Calculated properties

Br-covered Si(111) with one adatom bound to each topmost Si, etch step (*Si)3SiBr + NH3(g) → (*Si)3Si(NH2) + HBr(g) (NH3 replacing Br), 1.15 nm² cell
functional: HSE06-D3(BJ)//r²SCAN+rVV10 with a CCSD(T) cluster correction
remark: r2SCAN+rVV10 missed its lab check on barriers
barrier height ΔE‡ above the adsorbed pre-reaction complex: 1.55 eV
E(TS) − E(separated reactants): 1.41 eV
reverse barrier from the adsorbed products: 1.23 eV
overall reaction barrier, taken as the greatest climb from any state to a later one on the energy profile including desorption: 1.55 eV

hydroxylated monoclinic HfO2(001), with 7.6 bridging OH per nm², then modified (OH replaced by F: 0.9 per nm²), recoil ejection of HfF from the surface, kick along the outward normal to the group HfF as a whole with ligands that it shared with its neighbours, which has 5 Hf-O and 1 F-Hf bonds to the surface and whose Hf lies 1.75 Å below the highest atom, 1.06 nm² cell at 0 K, one trajectory after a recoil of 17.99 eV, the departing fragment being the kicked atoms with any ligands that hung on them, less any that have broken away
functional: r²SCAN molecular dynamics
remark: may be off, as the trajectory didn't conserve energy well
E_kin,n of the outgoing fragment at 136.3 fs: 1.77 eV
E_kin,n of the outgoing fragment at 174.91 fs: 1.94 eV
E_kin,n of the outgoing fragment at 212.19 fs: 1.55 eV
E_kin,n of the outgoing fragment at 255.49 fs: 1.29 eV
E_kin,n of the outgoing fragment at 302.3 fs: 1.28 eV
E_kin,n of the outgoing fragment at 355.9 fs: 0.88 eV

CH3 adsorbed on Rh(111) precovered with 3.0 PF3 per nm², 1.01 nm² cell
functional: r²SCAN+rVV10//rev-vdW-DF2
remark: the same calculation in rev-vdW-DF2 missed its lab check on clean surfaces; the slab's lower magnetic state isn't used
binding energy to the surface (negative if bound): -2.11 eV
ΔΔE_ads vs. clean surface (positive = weaker binding): 0.02 eV

tetragonal (P42/nmc) HfO2 with Al on 3.12% of the cation sites and H on 1.56% of the anion sites, stress-free, one quasi-random Hf31AlO63H cell
functional: HSE
remark: not checked against measurements; the tetragonal cell is distorted, and is tetragonal only on average
minimum pseudocubic lattice parameter: 5.055 Å
intermediate-length cell edge in the pseudocubic setting: 5.080 Å
maximum pseudocubic lattice parameter: 5.212 Å

SiHCl₂ adsorbate on Si-terminated NbSi₂(10-12) bearing 5.2 I atoms nm⁻², 1.53 nm² cell
functional: r²SCAN+rVV10//rev-vdW-DF2
remark: the same calculation in rev-vdW-DF2 missed its lab check on clean surfaces
reaction energy to form it from the gases HCl, SiH₄ and H₂: -2.23 eV
ΔΔE_ads vs. clean surface (positive = weaker binding): 0.34 eV

beta-silicon carbide, (B_C–Hᵢ) defect complex, 3C polytype, charge 0, C2v symmetry, local vibrational mode: the highest of 3, mainly a stretch of B-H
functional: r²SCAN
wave number within the harmonic approximation: 2584 1/cm
harmonic frequency with the defect's H replaced by D: 1903 1/cm
harmonic local-mode frequency with boron-10 substituted for the defect's boron-11 atom: 2594 1/cm

short-circuited Pt/o-Hf₀.₅Zr₀.₅O₂/Pt heterostructure (polar Pca2_1 phase, all layers (111)-oriented), 8 cation planes thick, ordered alloy, fcc Pt strained to fit the film, abrupt single-domain model, polarization counted from cubic fluorite
functional: r²SCAN+rVV10
remark: not checked against measurements; an electrode reconstructed
internal electric field along the film normal (positive along the polarization): -0.1 MV/cm

hydroxylated α-Al₂O₃(0001) surface with 15.3 bridging OH groups per nm², C atom (in a molecule with no bond to the surface; bonded to H and 2 C; one of 3 alike) of intact adsorbed Ir(acac)3, coverage 0.73 per nm²
functional: r²SCAN ΔSCF on r²SCAN+rVV10 geometries
remark: its lab check passed, but had no case like this
BE(C 1s) relative to E_vac of the surface prior to adsorption (single-line experimental calibration): 288.73 eV

a-InGaO (In:Ga = 1:2), H atom (neighbours Ga at 1.63 Å (which has 3 O), In at 2.22 Å (4 O), In at 2.31 Å (5 O); nearest O at 2.68 and 2.71 Å) at an O vacancy holding one H (charge +1; as H on metal; the missing O was bonded to 2 In and 2 Ga; nearest metals Ga at 1.9 Å, In at 2.1 Å, In at 2.3 Å, Ga at 2.5 Å and Ga at 3.7 Å)
functional: HSE06 on r²SCAN geometries
remark: such values missed their lab check, which had only other elements; a learned potential made the glass; the structure isn't a minimum in HSE06
²H C_Q: 0.064 MHz
quadrupole asymmetry parameter η: 0.34

α-AlF₃(01-12), five-coordinated site, reaction Al* + 3 F* + NMe3(g) → Al vacancy + AlF3(NMe3)(g) at a top Al atom (originally bonded to 5 F), 1.92 nm² cell
functional: HSE06-D3(BJ)//r²SCAN+rVV10
remark: not checked against measurements
overall reaction energy per atom removed: 3.23 eV

gaseous SeH(NHtBu), name: (tert-butylamido)hydridoselenium
functional: G0W0@ωB97X-D3(BJ)//ωB97X-D3(BJ)
IE of occupied level 7, numbered from the top with degenerate levels merged: 13.6 eV
IE of occupied level 8, numbered from the top with degenerate levels merged: 14.1 eV
IE of occupied level 9, numbered from the top with degenerate levels merged: 14.9 eV
IE of occupied level 10, numbered from the top with degenerate levels merged: 15.4 eV
IE of occupied level 11, numbered from the top with degenerate levels merged: 15.7 eV
IE of occupied level 12, numbered from the top with degenerate levels merged: 16.3 eV

reconstructed fluorinated h-La₂O₃(0001) with F, after substitution of 1.7 O nm⁻² by 2 F apiece, reaction O(surface) + F2(g) → 2 F(surface) + 1/2 O2(g), 1.20 nm² cell
functional: HSE06//r²SCAN+rVV10
remark: not checked against measurements
mean energy of reaction for building up this coverage from zero: -5.07 eV

α-cristobalite SiO2(101) with 4.9 single silanols per nm², band of the symmetric Si-O stretch of O bonded to two Si (mixed with the Si-C stretch of CH2 bonded to C and Si; skeletal bend at Si bonded to C and three O; one mode per cell) at the reacting site after the step O-H* + Si(nPr)(OMe)3 → O-Si(nPr)(OMe)2* + MeOH, 1.6 nm² cell
functional: GGA-PBEsol
remark: not checked against measurements; the product may have lower forms; less sure, as it couples to atoms that were held
out-of-plane IR intensity per cell: 2.9 km/mol

OH on the Al/Cu-terminated (101) facet of the θ phase of CuAl₂
functional: rev-vdW-DF2
minimum adsorbate–surface O–Al distance: 1.78 Å
minimum adsorbate–surface O–Cu distance: 2.16 Å
internal O-H bond length of the adsorbate: 0.97 Å

bare Mo(110), band of the antisymmetric N-H stretch of NH2 bonded to Mo and N (one mode per cell) at the reacting site after the step N2H4 → NHNH2* + H* (N2H4 dissociates at a bond to H), 1.1 nm² cell
functional: r²SCAN+rVV10
remark: not checked against measurements; the product may have lower forms
out-of-plane IR intensity per cell: 0.0 km/mol

Ni(CH3C(CH2)CH3)Cl adsorbed on Al-terminated NiAl(100)
functional: rev-vdW-DF2
remark: a bond is so stretched that an adsorbate may be little more than its pieces
minimum adsorbate–surface Ni–Al distance: 2.34 Å
minimum Ni-Ni bond length between adsorbate and surface: 2.73 Å
minimum adsorbate–surface C–Al distance: 2.08 Å
minimum adsorbate–surface Cl–Al distance: 2.29 Å
maximum C-C bond length within the adsorbate: 1.57 Å
internal Ni-Cl bond length of the adsorbate: 2.34 Å

SrF₂ (strontium fluoride) (Fm-3m), fluorite-type structure, in shear on (111) along [11-2], other stresses relaxed
functional: r²SCAN
lowest vibrational frequency of a small supercell strained 21% in shear (rigid translations removed, imaginary shown as negative): 1.62 THz

an extra Mg atom in amorphous Si4O5N2, charge +1, Fermi level at mid-gap, mean over cells' lowest sites
functional: r²SCAN+rVV10 on r²SCAN geometries
remark: not checked against measurements; a learned potential made the glass
solution energy relative to bulk Mg: -0.03 eV
dissolution energy with respect to a free Mg atom: -1.84 eV

Ru (ruthenium) (P6₃/mmc), Mn_Ru-O_i pair, 96-site supercell, 3.22 Å apart, sharing 2 host neighbours, O beside 4 Ru
functional: PBEsol on rescaled r²SCAN geometries
remark: not checked against measurements; the functionals find different magnetic states
E_bind (> 0 attractive, < 0 repulsive): -0.017 eV

clean (110) surface of GaAs, N atom (bonded to 2 C and Si, and to Ga of the surface) of intact adsorbed SiH(NMe2)3, coverage 0.74 per nm²
functional: HSE06 ΔSCF on r²SCAN+rVV10 geometries
remark: not checked against measurements
N 1s core-level shift (CLS) referenced to N with 2 C and one Si as bonded neighbors in the free tris(dimethylamino)silane (3DMAS) molecule: 0.61 eV

Au adatom on Pd(100)
functional: GGA-PBEsol
nearest Pd neighbor distance in the transition-state geometry of the most favorable hop: 2.56 Å
z_TS − z_top(clean) for the lowest-barrier hop: 2.08 Å
Bader partial charge at the lowest-barrier hop's transition state: -0.13 e
magnitude of the Hirshfeld atomic spin population N↑ − N↓ of the adatom at the easiest hop's saddle point: 0.00 μ_B

the reaction Ni(CH2CHCH2)2* → Ni(CH2CHCH2)(CH2CHCH)* + H* on Ni/Si-terminated NiSi(010) (axes b < a < c)
functional: RPBE//rev-vdW-DF2
forward activation barrier from the adsorbed reactant: 1.08 eV
E_TS relative to the gas-phase reactant: -0.60 eV

layered hexagonal AlN alloyed with Zn and Zr (16.7% and 16.7% of the cation sublattice, respectively), flat layers imposed, clamped to the wurtzite phase's (0001) plane at -3% biaxial strain, one quasi-random Al32Zn8Zr8N48 cell
functional: r²SCAN
remark: the same calculation in HSE06 missed its lab check
computed band-gap energy (counting any defect levels): 2.25 eV

otherwise saturated H/Si(110) surface, reaction Ge2H5* + H* → GeH2* + GeH4(g) (elimination from an adsorbed fragment; the group's GeH3 leaves with the other site's H, and its Ge atom bonds to that site) at two bonded surface atoms (Ge-Ge2H5 and Ge-H), 1.25 nm² cell
functional: RPBE//r²SCAN+rVV10
remark: not checked against measurements
energy of reaction including desorption of the gaseous product: 1.31 eV
ΔE to the adsorbed products (before desorption): 1.44 eV
gaseous product desorption energy: -0.12 eV

O interstitial near the Ge(001) interface with HfO₂, 0.5 Å into the Ge from interface 1, the upper (001) face of Ge against HfO2, bonded to 2 Ge at charge +2, bonded to 1 Ge + 1 Hf at charge -2
functional: TASK
remark: one site in one model; includes a wider rearrangement of the stack; not converged with the cell's size; the same calculation in HSE06 missed its lab check
U_eff = E(q+1) + E(q−1) − 2E(q) at q = +1: -0.55 eV

interstitial O near the interface of nitrided SiO2 on Si(110), 1.9 Å into the Si from interface 1, bonded to 2 Si at charge 0
functional: HSE
remark: one site in one model; shallow levels aren't counted
equilibrium charge state for any Fermi level position in the Si gap: 0.00 e

luzonite Ga3AlAs4 (P-43m), Ni on Al's site, an ordered alloy
functional: DD-RSH-CAM
remark: this method missed its lab check
q_max (stable charge states): 0.00 e
lowest stable charge state: -1 e

ZrO₂ (zirconium dioxide) (P4₂/nmc), tetragonal structure, in tension along [100], other stresses relaxed
functional: r²SCAN
remark: past the first instability in r2SCAN
true stress at 32.5% tensile strain: 27.9 GPa
true stress at 35% tensile strain: 28.0 GPa
true stress at 37.5% tensile strain: 27.8 GPa
true stress at 40% tensile strain: 27.3 GPa

hydroxylated rutile SnO2(110), with 4.7 terminal OH and 4.7 bridging OH per nm², ordered monolayer of the silanetriol C4H12O3Si (O-H* + R-Si(OH)3 → O-Si(OH)2R* + H2O, R = butyl), 4.66 molecules per nm², 2 per cell
functional: rev-vdW-DF2
remark: this kind of calculation missed its lab check; sensitive to the slab's thickness; such changes were mostly too negative; the silanes aren't cross-linked; includes a rearrangement of the surface
ΔΦ (vacuum level shift, no band bending): 0.09 eV

IrSi (iridium monosilicide) (Pnma), Nb diffusion by exchange with a vacancy, on Ir's site, paired with a vacancy of Ir, axes b < a < c, rich limits set by the pure elements or spontaneous vacancies, ignoring other compounds
functional: RPBE on r²SCAN geometries
remark: the same calculation in r2SCAN missed its lab check; an upper bound; diffusion in real samples may be far faster
E_a for diffusion, equilibrium c_v, Ir-rich: 4.30 eV
E_a for diffusion, equilibrium c_v, Si-rich: 2.97 eV

N substituting for O near the a-Al₂O₃/a-InGa₃Zn₂O₈ interface, 1.2 Å into the amorphous Al2O3 from interface 1, at a site bonded to 2 Al + 1 Ga
functional: HSE
remark: one site in one model; includes a wider rearrangement of the stack; not converged with the cell's size; an unsure charge correction; this method missed its lab check; includes rebonding
vertical charge transition level above the VBM of amorphous InGa₃Zn₂O₈ (charge +5 → +4): 3.32 eV
Franck-Condon shift in the final state of the +5 → +4 charge transition: 2.18 eV
total mass-weighted displacement, +5/+4: 7.6 amu^½ Å

dissociation of adsorbed Ir(CH₂CHCH₂)(CO)₃ into adsorbed Ir(CH₂CHCH)(CO)₃ and H on CH₂CHCH₂-precovered Ir(211) (2.2 CH₂CHCH₂ per nm²), 1.82 nm² cell
functional: rev-vdW-DF2
remark: this method missed its lab check on clean surfaces' barriers
E_TS relative to the gas-phase reactant: -2.84 eV